r2SCAN run on NiP2W in P6_3/mmc finished: density = 9.42 g cm⁻³, energy above the lowest-energy combination of other phases = -46 meV atom⁻¹, cohesive energy of the solid = 5.35 eV per atom, density of states at the Fermi energy = 0.24 per eV per atom
r2SCAN+rVV10 run on Cd7Hg24MnSe32 in Cm finished: density = 7.39 g cm⁻³, energy above the lowest-energy combination of other phases = 27 meV atom⁻¹, cohesive energy of the solid = 2.18 eV per atom, density of states at the Fermi energy = 0.00 per eV per atom
r2SCAN run on AlCoFe2 in P4/nmm finished: density = 6.98 g cm⁻³, energy above the lowest-energy combination of other phases = 32 meV atom⁻¹, cohesive energy of the solid = 4.67 eV per atom, density of states at the Fermi energy = 0.44 per eV per atom
PBEsol run on CGaTi3 in Pm-3m finished: density = 5.36 g cm⁻³, energy above the lowest-energy combination of other phases = 39 meV atom⁻¹, density of states at the Fermi energy = 0.59 per eV per atom
r2SCAN+rVV10 run on BaWO3 in Pm-3m finished: density = 9.29 g cm⁻³, cohesive energy of the solid = 6.49 eV per atom, density of states at the Fermi energy = 0.264 per eV per atom
r2SCAN run on AgBi2Y in P4/nmm finished: density = 9.65 g cm⁻³, energy above the lowest-energy combination of other phases = 53 meV atom⁻¹, density of states at the Fermi energy = 0.36 per eV per atom
PBEsol run on Al4Ba in I4/mmm finished: density = 3.55 g cm⁻³, energy above the lowest-energy combination of other phases = -90 meV atom⁻¹, density of states at the Fermi energy = 0.26 per eV per atom; vs experimental value: density = 3.54 g/cm³ (X-ray density)
r2SCAN+rVV10 run on CTeZr3 in Cmcm finished: density = 7.35 g cm⁻³, energy above the lowest-energy combination of other phases = -30 meV atom⁻¹, cohesive energy of the solid = 6.56 eV per atom, density of states at the Fermi energy = 0.29 per eV per atom